First-principles data

RPBE ΔSCF on r2SCAN+rVV10 geometries gives a surface Ti atom (bonded to 3 O, and to 2 O of the adsorbate; 0.6 Å above the adsorbate-free surface's top heavy atom) beside reacted O2 (turned into HO2 (with H from the slab, on Ti)) on TiN(111), with a full layer of O in the places of the next N, and H on one O in three (coverage 1.08 per nm²) (remark: its lab check passed, but had no case like this; an idealized termination; other products may be lower) a Ti 2p3/2 core-level shift with respect to the substrate line of 1.10 eV.